Simulation summary

GaSnBr3 (gallium tin bromide) (No. 161) by r²SCAN+rVV10 => electrons per atom (filled shells, Br 4p) 5.3, band centre from the valence band top (filled shells, Br 4p) -2.07 eV
Y4Nb2Zn3C3 (yttrium niobium zinc carbide) (No. 15) by DFT-r2SCAN => electrons per atom (filled shells, Y 4d) 2.1, band centre from the Fermi level (filled shells, Y 4d) -1.97 eV, electrons per atom (filled shells, Nb 4d) 4.1, band centre from the Fermi level (filled shells, Nb 4d) -2.51 eV, electrons per atom (filled shells, Zn 3d) 9.9, band centre from the Fermi level (filled shells, Zn 3d) -7.06 eV
C8H10Br2MnN4O2 (C2/c) by r²SCAN+rVV10 => electrons per atom (filled shells, N 2p) 3.2, band centre from the valence band top (filled shells, N 2p) -5.23 eV, electrons per atom (filled shells, H 1s) 0.5, band centre from the valence band top (filled shells, H 1s) -7.02 eV, electrons per atom (filled shells, Br 4p) 5.6, band centre from the valence band top (filled shells, Br 4p) -1.96 eV
intermetallic TiPd2Pt (No. 63) by DFT-r2SCAN => electrons per atom (filled shells, Ti 3d) 2.7, band centre from the Fermi level (filled shells, Ti 3d) -2.77 eV, electrons per atom (filled shells, Pd 4d) 9.3, band centre from the Fermi level (filled shells, Pd 4d) -3.46 eV, electrons per atom (filled shells, Pt 5d) 9.0, band centre from the Fermi level (filled shells, Pt 5d) -3.73 eV
C10H10Br2O6 (No. 9) by r²SCAN+rVV10 => electrons per atom (filled shells, C 2p) 2.5, band centre from the valence band top (filled shells, C 2p) -5.51 eV, electrons per atom (filled shells, H 1s) 0.6, band centre from the valence band top (filled shells, H 1s) -5.28 eV, electrons per atom (filled shells, O 2p) 4.4, band centre from the valence band top (filled shells, O 2p) -4.12 eV
BaMn3Ti18O38 (barium manganese titanium oxide) (No. 2) by r²SCAN+U => electrons per atom (filled shells, O 2p) 5.0, band centre from the valence band top (filled shells, O 2p) -5.16 eV
V2SnC (R-3m) by DFT-r2SCAN => electrons per atom (filled shells, V 3d) 3.9, band centre from the Fermi level (filled shells, V 3d) -2.41 eV, electrons per atom (filled shells, Sn 5s) 1.4, band centre from the Fermi level (filled shells, Sn 5s) -7.67 eV, electrons per atom (filled shells, Sn 5p) 2.8, band centre from the Fermi level (filled shells, Sn 5p) -3.76 eV
Cu3Co3Te2O12 (I213) by r²SCAN+U => electrons per atom (filled shells, Te 5p) 1.3, band centre from the valence band top (filled shells, Te 5p) -6.32 eV, electrons per atom (filled shells, O 2p) 5.1, band centre from the valence band top (filled shells, O 2p) -3.52 eV
Y3CuAu2Cd2In (No. 38) by DFT-r2SCAN => electrons per atom (filled shells, Y 4d) 2.2, band centre from the Fermi level (filled shells, Y 4d) -2.26 eV, electrons per atom (filled shells, Cu 3d) 9.8, band centre from the Fermi level (filled shells, Cu 3d) -3.09 eV, electrons per atom (filled shells, Au 5d) 9.6, band centre from the Fermi level (filled shells, Au 5d) -5.15 eV
Ag2TiSiO5 (P4/nmm) by DFT-r2SCAN => electrons per atom (filled shells, Ag 4d) 9.9, band centre from the valence band top (filled shells, Ag 4d) -1.96 eV, electrons per atom (filled shells, Ti 3d) 2.0, band centre from the valence band top (filled shells, Ti 3d) -4.16 eV, electrons per atom (filled shells, Si 3p) 0.9, band centre from the valence band top (filled shells, Si 3p) -5.53 eV
C13H14BrCuN3O6 (No. 2) by r²SCAN+rVV10 => electrons per atom (filled shells, N 2p) 3.0, band centre from the valence band top (filled shells, N 2p) -6.05 eV, electrons per atom (filled shells, H 1s) 0.6, band centre from the valence band top (filled shells, H 1s) -6.58 eV, electrons per atom (filled shells, Cu 3d) 9.3, band centre from the valence band top (filled shells, Cu 3d) -2.40 eV
intermetallic Sc6VBi2 (No. 189) by DFT-r2SCAN => electrons per atom (filled shells, Bi 6p) 4.1, band centre from the Fermi level (filled shells, Bi 6p) -3.08 eV
intermetallic MnFe3Ni6 (No. 11) by DFT-r2SCAN => electrons per atom (filled shells, Mn 3d) 5.7, band centre from the Fermi level (filled shells, Mn 3d) -2.61 eV, electrons per atom (filled shells, Fe 3d) 6.7, band centre from the Fermi level (filled shells, Fe 3d) -3.17 eV, electrons per atom (filled shells, Ni 3d) 8.8, band centre from the Fermi level (filled shells, Ni 3d) -2.33 eV
YPdSi3 (I4mm) by DFT-r2SCAN => electrons per atom (filled shells, Y 4d) 2.1, band centre from the Fermi level (filled shells, Y 4d) -3.38 eV, electrons per atom (filled shells, Pd 4d) 9.2, band centre from the Fermi level (filled shells, Pd 4d) -4.97 eV, electrons per atom (filled shells, Si 3p) 2.8, band centre from the Fermi level (filled shells, Si 3p) -4.45 eV
intermetallic NbPt9In2 (No. 123) by DFT-r2SCAN => electrons per atom (filled shells, Nb 4d) 4.0, band centre from the Fermi level (filled shells, Nb 4d) -4.00 eV, electrons per atom (filled shells, Pt 5d) 9.0, band centre from the Fermi level (filled shells, Pt 5d) -3.46 eV, electrons per atom (filled shells, In 5s) 1.2, band centre from the Fermi level (filled shells, In 5s) -6.48 eV
intermetallic Cu3Au2Ga2 (No. 12) by DFT-r2SCAN => electrons per atom (filled shells, Ga 4p) 2.6, band centre from the Fermi level (filled shells, Ga 4p) -4.30 eV